{"formula": "3C-silicon carbide", "case": "As at the C position, charge +1, no free-carrier scattering, 1e20 defects/cm³", "xc": "PBEsol (partly with r2SCAN force constants) + T-matrix and Boltzmann transport", "remark": "the same calculation in r2SCAN missed its lab check on dopants that give free carriers; the defect's scattering is probably a little low", "mean phonon relaxation rate due to defect scattering at 2 THz [ns⁻¹]": 0.56, "mean phonon relaxation rate due to defect scattering at 3 THz [ns⁻¹]": 4.8, "mean phonon relaxation rate due to defect scattering at 4 THz [ns⁻¹]": 44, "mean phonon relaxation rate due to defect scattering at 6 THz [ns⁻¹]": 180, "mean phonon relaxation rate due to defect scattering at 8 THz [ns⁻¹]": 110, "mean phonon relaxation rate due to defect scattering at 12 THz [ns⁻¹]": 84}
{"formula": "zinc blende gallium phosphide", "sg": "F-43m", "case": "Sb at the Ga position, charge +2, no free-carrier scattering, 1e20 defects/cm³", "xc": "r2SCAN + T-matrix and Boltzmann transport", "remark": "this method missed its lab check on dopants that give free carriers; the defect's scattering is probably a little low", "mean phonon relaxation rate due to defect scattering at 0.5 THz [ns⁻¹]": 0.0068, "mean phonon relaxation rate due to defect scattering at 1 THz [ns⁻¹]": 0.13, "mean phonon relaxation rate due to defect scattering at 1.5 THz [ns⁻¹]": 0.87, "mean phonon relaxation rate due to defect scattering at 2 THz [ns⁻¹]": 4.7, "mean phonon relaxation rate due to defect scattering at 3 THz [ns⁻¹]": 52}
{"formula": "m-hafnium oxide", "case": "As at the Hf position, charge -1, no free-carrier scattering, 1e20 defects/cm³", "xc": "r2SCAN + T-matrix and Boltzmann transport", "remark": "this method missed its lab check on dopants that give free carriers; the defect's scattering is probably a little low; the host's anharmonic force constants fit less well than usual", "mean phonon relaxation rate due to defect scattering at 1.5 THz [ns⁻¹]": 1.6, "mean phonon relaxation rate due to defect scattering at 2 THz [ns⁻¹]": 5.5, "mean phonon relaxation rate due to defect scattering at 3 THz [ns⁻¹]": 27, "mean phonon relaxation rate due to defect scattering at 4 THz [ns⁻¹]": 57, "mean phonon relaxation rate due to defect scattering at 6 THz [ns⁻¹]": 59, "mean phonon relaxation rate due to defect scattering at 8 THz [ns⁻¹]": 96}
{"formula": "beta-silicon nitride", "case": "Ta at the Si position, charge +1, no free-carrier scattering, 1e20 defects/cm³", "xc": "HSE06 (partly with r2SCAN force constants) + T-matrix and Boltzmann transport", "remark": "the same calculation in r2SCAN missed its lab check on dopants that give free carriers; the defect's scattering is probably a little low; this method makes the pure crystal's conductivity far too high", "mean phonon relaxation rate due to defect scattering at 2 THz [ns⁻¹]": 12, "mean phonon relaxation rate due to defect scattering at 3 THz [ns⁻¹]": 350, "mean phonon relaxation rate due to defect scattering at 4 THz [ns⁻¹]": 480, "mean phonon relaxation rate due to defect scattering at 6 THz [ns⁻¹]": 130, "mean phonon relaxation rate due to defect scattering at 8 THz [ns⁻¹]": 120, "mean phonon relaxation rate due to defect scattering at 12 THz [ns⁻¹]": 110}
{"formula": "zinc-blende InP", "sg": "F-43m", "case": "Se on P's site, charge +1, no free-carrier scattering, 1e20 defects/cm³", "xc": "r2SCAN + T-matrix and Boltzmann transport", "remark": "this method missed its lab check on dopants that give free carriers; the defect's scattering is probably a little low", "mean phonon relaxation rate due to defect scattering at 0.5 THz [ns⁻¹]": 0.015, "mean phonon relaxation rate due to defect scattering at 1 THz [ns⁻¹]": 0.48, "mean phonon relaxation rate due to defect scattering at 1.5 THz [ns⁻¹]": 12, "mean phonon relaxation rate due to defect scattering at 2 THz [ns⁻¹]": 25, "mean phonon relaxation rate due to defect scattering at 3 THz [ns⁻¹]": 6.7}
{"formula": "zinc-blende GaAs", "sg": "F-43m", "case": "Cd on Ga's site, charge -1, no free-carrier scattering, 1e20 defects/cm³", "xc": "HSE06 (partly with r2SCAN force constants) + T-matrix and Boltzmann transport", "remark": "the same calculation in r2SCAN missed its lab check on dopants that give free carriers; the defect's scattering is probably a little low", "mean phonon relaxation rate due to defect scattering at 0.5 THz [ns⁻¹]": 0.017, "mean phonon relaxation rate due to defect scattering at 1 THz [ns⁻¹]": 0.49, "mean phonon relaxation rate due to defect scattering at 1.5 THz [ns⁻¹]": 21, "mean phonon relaxation rate due to defect scattering at 2 THz [ns⁻¹]": 66, "mean phonon relaxation rate due to defect scattering at 3 THz [ns⁻¹]": 40, "mean phonon relaxation rate due to defect scattering at 4 THz [ns⁻¹]": 2.2}
{"formula": "cubic aluminum antimonide", "sg": "F-43m", "case": "aluminum vacancies, charge -3, no free-carrier scattering, 1e20 defects/cm³", "xc": "PBEsol (partly with r2SCAN force constants) + T-matrix and Boltzmann transport", "remark": "the same calculation in r2SCAN missed its lab check on dopants that give free carriers; the defect's scattering is probably a little low; the change in the bonds probably reaches beyond the atoms calculated; from a small supercell, whose images affect the defect strongly; a lower structure may have been missed; this charge state may not be the stable one", "mean phonon relaxation rate due to defect scattering at 0.5 THz [ns⁻¹]": 0.32, "mean phonon relaxation rate due to defect scattering at 1 THz [ns⁻¹]": 7.6, "mean phonon relaxation rate due to defect scattering at 1.5 THz [ns⁻¹]": 61, "mean phonon relaxation rate due to defect scattering at 2 THz [ns⁻¹]": 79, "mean phonon relaxation rate due to defect scattering at 3 THz [ns⁻¹]": 120}
{"formula": "cubic diamond (carbon)", "case": "Te substitutional, charge +2, no free-carrier scattering, 1e20 defects/cm³", "xc": "PBEsol (partly with r2SCAN force constants) + T-matrix and Boltzmann transport", "remark": "the same calculation in r2SCAN missed its lab check on dopants that give free carriers; from a small supercell, whose images affect the defect strongly", "mean phonon relaxation rate due to defect scattering at 4 THz [ns⁻¹]": 11, "mean phonon relaxation rate due to defect scattering at 6 THz [ns⁻¹]": 780, "mean phonon relaxation rate due to defect scattering at 8 THz [ns⁻¹]": 210, "mean phonon relaxation rate due to defect scattering at 12 THz [ns⁻¹]": 73, "mean phonon relaxation rate due to defect scattering at 16 THz [ns⁻¹]": 120, "mean phonon relaxation rate due to defect scattering at 24 THz [ns⁻¹]": 100}